Simulation summary

crystal; case; functional; remark; stable charge with the Fermi level at the CBM of 4H-SiC [e]
an O vacancy with added F near the interface of nitrided SiO2 on the polar faces of 4H-SiC; 0.6 Å into the amorphous SiO2 from interface 2, the C face, (000-1), of 4H-SiC against nitrided SiO2; hybrid DFT (HSE06); "one site in one model; shallow levels aren't counted; its depth differs with its charge"; -1